{"formula": "cyclo[CH(O)CHCHCHCHCH]* → CHCHCHCHCHCHO* on Rh(100)", "xc": "rev-vdW-DF2", "stretched C–C distance of the dissociating bond in the transition state [Å]": 1.97, "transition-state imaginary-mode wavenumber with immobile slab atoms, sign dropped [cm⁻¹]": 373, "Bader charge on the adsorbate in the transition state (net) [e]": -0.62, "ZPE difference between transition state and initial state [eV]": -0.07}
{"formula": "the reaction CH2CHCH* → C2H2* + CH2* on Co/Si-terminated CoSi2(110)", "xc": "rev-vdW-DF2", "stretched C–C distance of the dissociating bond in the transition state [Å]": 2.10, "transition-state imaginary-mode wavenumber with immobile slab atoms, sign dropped [cm⁻¹]": 247, "Bader charge on the adsorbate in the transition state (net) [e]": -2.11, "ZPE difference between transition state and initial state [eV]": -0.09}